Calculated properties

Compound, Symmetry, System, Method, Remark, Calculated band gap E_g [eV], measured
Ni2PbO4, Fd-3m, -, HISS, doubtful, 1.8, -
SiGe, P-4m2, "under uniaxial strain of +3% in the [100] direction, other dimensions fixed", HSE12s, -, 0.8, "Si0.5Ge0.5 (alloy, amorphous): optical gap = 1.45 eV (film, hydrogenated a-Si,Ge:H, about 50 at.% Ge, glow discharge, Tauc plot)"
Mo2Ge3, I4/mmm, -, hybrid DFT (HSE06), -, 0.0, -
alpha-Ga2O3, -, -, HISS, -, 5.8, "band gap = 5.1 eV (α, corundum)"
Be2CuGaS4, I-42m, -, PBEsol+D3, -, 2.3, -
CoNiSn2, P-3m1, -, DFT-LDA, -, 0.0, -
Ba2LaTaO6, C2/m, "-3% biaxial strain in the (001) plane, other dimensions held", MGGAC, -, 4.3, -
Ba2SrPbTe4, P2/m, -, hybrid DFT (HSE06), -, 2.6, -
Sr3CaBr8, I4/mmm, -, evGW0@PBEsol, -, 6.0, -
MgSnO3, C2/m, -, r2SCAN+D3(BJ), -, 2.9, "MgSnO3 (phase not stated): optical gap = 3.38 eV (film, direct allowed, spray-deposited from 1:1 Mg:Sn solution, annealed at 500 C, Tauc plot)"
Nb7Au, P4/mmm, at 8 gigapascals, hybrid DFT (HSE06), -, 0.0, -
Mg3Zn3S2Se4, Cm, +1% uniaxial strain along [010], hybrid DFT (HSE06), -, 3.0, -